## gas-phase reaction NHCl2 → NHCl + Cl
r2SCAN-D4//PBE0-D3(BJ) results
remark: not checked against measurements
BDE at 298 K: 186.6 kJ mol⁻¹

## gas-phase reaction Fe(iPr-fmd)3 → Fe(iPr-fmd)2 + iPr-fmd, iPr-fmd: N,N'-diisopropylformamidinato
ωB97M(2)//PBE0-D3(BJ) results
remark: not checked against measurements; a ground state's spin is unsure
BDE at 298 K: 187.7 kJ mol⁻¹